First-principles data

DFT-r2SCAN gives Pb2LuAl3O8 (Pn-3m, no. 224) a second-order elastic constant C11 of 156 GPa, a second-order elastic constant C12 of 86.7 GPa and a second-order elastic constant C44 of 69.7 GPa.
r2SCAN+rVV10 gives CaIn2Sb (P4/mmm, no. 123) a magnitude of the In quadrupole coupling constant of 147 MHz, a highest NQR transition frequency for In of 24.5 MHz, a Vzz at the Sb nucleus of 25.4 ×10²¹ V/m², an asymmetry parameter η of the Sb EFG tensor of 0.00, a magnitude of the Sb quadrupole coupling constant of 334 MHz and a highest NQR transition frequency for Sb of 100 MHz.
DFT-r2SCAN predicts that Hf2MnB2 (P4/mbm) has an electronic density of states at the Fermi level N(EF) of 0.28 per eV per atom.
r2SCAN+rVV10 gives Ag3SnCl8 (C222, no. 21) an electronic density of states at the Fermi level N(EF) of 0.43 per eV per atom.
r2SCAN+rVV10 gives Cs2(OH)At (P2_1/m, no. 11) a me* of 0.34 m_0.
DFT-r2SCAN gives K5H3S5O14 (C2/m, no. 12) a me* of 13.00 m_0.
DFT-r2SCAN predicts that CaMg2Au (Cmcm, no. 63) has a reflection dip wavelength λ_dip of 510 nm and a reflectivity at the dip of 60 %.
DFT-r2SCAN gives V3Cr3As2 (R32, no. 155) a ρλ along the worst axis of 11.3 ×10⁻¹⁶ Ω m² and a current spin polarization of -2 %.
DFT-r2SCAN gives Rh3Zn2Ge2 (R-3m, no. 166) a color coordinate L* of 79, a CIELAB a* of -2, a CIELAB b* of 12 and a CIE 1976 a,b chroma of 12.
r2SCAN+rVV10 gives In2Sn3Br8 (C2/m, no. 12) a convex hull distance ΔE_hull of 72 meV/atom, a cohesive energy Ec of 2.86 eV/atom, a density of 4.40 g/cm3 and a DFT+SOC formation energy of -0.729 eV/atom.
r2SCAN+rVV10 gives RbKAgAs (Ama2, no. 40) a hole effective mass along [010] of 2.6 m_0, a mh* (∥ a) of 3.3 m_0 and a hole effective mass along the c axis of 9.9 m_0.
DFT-r2SCAN predicts that Sr4AlSn3 (Pmm2, no. 25) has a calculated VBM–CBM gap of 0.00 eV.